As measured, unstrained Sr3Ga2As4 (C2/c) has a density of 4.847 g/cm³ (single crystal, 200 K, calculated from X-ray cell). Sr3Ga2As4 (space group C2/m) (-0.5% uniaxial strain along [010]) was studied in DFT-r2SCAN, where its lattice constant a equals 14.26 Å, its lattice parameter b equals 4.228 Å, its unit-cell parameter c equals 10.18 Å, its ρ_calc equals 4.747 g/cc, its average nearest-neighbour interatomic distance equals 2.649 Å and its shortest As–neighbor distance in the first coordination shell equals 2.404 Å.
ErPdAs2 (space group P4/nmm) was studied in DFT-PBEsol (remark: not the ground state), where its magnetic moment equals 0.63 μ_B/atom.
Li2CdSiSe2Te2 (space group Fmm2, #42) was studied in DFT-PBEsol (remark: doubtful), where its average electron effective mass equals 0.24 mₑ.
Sr4CaZn (space group P4/mmm, #123) was studied in PET-OMAD-S (machine-learned potential), where its ΔHf equals -0.04 eV per atom.
Within DFT-PBEsol, Mn2Ta5 (space group I4/mmm, #139) is found to have a density of states within about 0.2 eV of the Fermi energy of 1.092 states/eV per atom, a spin polarization ratio near the Fermi energy of 20.03 % and a maximum site-projected spin moment of 0.418 μB.
InGaSeTe (space group P-6m2, #187) was studied in r2SCAN+D3(BJ), where its ΔHf equals -0.48 eV per atom.
CrCu3 (space group I4/mmm, #139) was studied in DFT-PBEsol (remark: not the ground state), where its ΔHf equals 0.27 eV per atom.
Y2PdZnO6 (space group R-3) was studied in DFT-PBEsol, where its ρ_calc equals 6.400 g/cc, its average nearest-neighbour interatomic distance equals 2.038 Å, its lattice constant a equals 5.563 Å, its unit-cell parameter c equals 12.94 Å and its average distance from the Y site to its 3 nearest neighbors equals 2.208 Å.
Cu2Sn3GeTe6 (space group C2/m, #12) was studied in DFT-r2SCAN, where its ΔHf equals -0.10 eV per atom.
Experimentally, Fe2O3 (R-3c) has a saturation moment per atom of 0.002 μB (α (hematite), in a saturating field, along perpendicular to [111], weak ferromagnetic moment of canted antiferromagnet). α-Fe2O3 (space group R-3c) was studied in PBEsol+SOC, where its magnetic moment equals 1.44 μ_B/atom.
CS2 (space group Cmce, #64) (pressurized to 0.5 GPa) was studied in rVV10, where its calculated smallest direct gap equals 2.543 eV.
GeSn3S7Se (space group R3m) was studied in DFT-r2SCAN, where its average electron effective mass equals 0.45 mₑ.
Within DFT-HSE06, In4SiO8 (space group C2/m, #12) (pressurized to 16 GPa) is found to have a calculated band gap of 3.23 eV.
2H-AgAlO2 was studied in WC (remark: doubtful), where its hole effective mass mh* harmonically averaged over directions equals 3.313 mₑ.
Within r2SCAN+rVV10, Mn5Fe (space group Cm, #8) ((100) plane strained biaxially by +0.8%) is found to have a density of states within about 0.2 eV of the Fermi energy of 1.182 states/eV per atom.
RePt5 (space group P-62m, #189) was studied in PET-OMAD-S (machine-learned potential) (remark: without LO-TO splitting), where its highest Γ-point phonon frequency equals 191 1/cm.
BaIrRh2In4 (space group R-3m) (+3% biaxial strain in the (11-20) plane) was studied in DFT-HSE06, where its calculated band gap equals 0.00 eV.
Within DFT-r2SCAN, SrIn2SnO6 (space group R-3) (+0.5% biaxial strain in the (0001) plane) (remark: doubtful) is found to have a hole effective mass mh* harmonically averaged over directions of 2.394 mₑ.
Within DFT-r2SCAN, a 2D sheet of Hg6TeS3Se2 (under an in-plane biaxial strain of +1.6%) (remark: doubtful) is found to have an EA of 4.95 eV.
CuSb (space group P21/m, #11) (pressurized to 8 GPa) was studied in LAK, where its calculated band gap equals 0.00 eV.
Within rVV10, La4HF3Cl8 (space group Imm2, #44) is found to have an average volume per atom of 23.7 Å³/atom.
Within PET-OMat-S (machine-learned potential), Pd12AuGe3 (space group P4/mmm, #123) is found to have an average volume per atom of 15.4 Å³/atom.
Mg2CuAlTe4 (space group I-42m, #121) was studied in SCAN (remark: doubtful: it includes the strain energy of another functional's geometry), where its ΔHf equals -0.66 eV per atom.
HfSn2WSe8 (space group P3m1, #156) was studied in rev-vdW-DF2, where its ΔHf equals -0.51 eV per atom.
Mg6MnAs2 (space group P-62m) (P-62m order with 42% unlike pairs) was studied in DFT-r2SCAN (remark: not the ground state), where its ΔHf equals -0.22 eV per atom.
Within DFT-r2SCAN, Hf3Pt (space group Cmcm, #63) (same cell size and shape as Hf3Co) is found to have a calculated band gap of 0.00 eV.
kotulskite (PdTe) (space group P63/mmc, #194) was studied in DFT-PBEsol, where its B0 equals 117 GPa.
Within DFT-PBEsol, RbKCo4Te4 (space group C2/m, #12) (magnetic ordering: ferromagnetic) is found to have a density of states within about 0.2 eV of the Fermi energy of 0.855 states/eV per atom, a spin polarization ratio near the Fermi energy of 18.65 % and a maximum site-projected spin moment of 0.741 μB.
Within HSE06+D3(BJ), TiTe3 (space group P21/m, #11) is found to have a density of states within about 0.2 eV of the Fermi energy of 0.218 states/eV per atom.
Within GW (G0W0 from HSE06), SrGa2As2 (space group P63/mmc, #194) is found to have a calculated smallest direct gap of 0.637 eV.
Pt10AlGaAs2 (space group I4/mmm, #139) was studied in HSEsol, where its softest optical mode frequency at q = 0 (negative if unstable) equals 25.42 1/cm.
Within r2SCAN+D3(BJ), AuF3 (space group C2/m, #12) is found to have a median of the optical transition energies of 6.307 eV.